Calculated properties

| Compound | Space group | Theory | Volume per atom [A^3/atom] |
|---|---|---|---|
| BaYCu2Pb2 | P-3m1 | AM05 | 25.7 |
| orthorhombic FeAu4Cu3 | Pmmm, #47 | r2SCAN meta-GGA | 14.7 |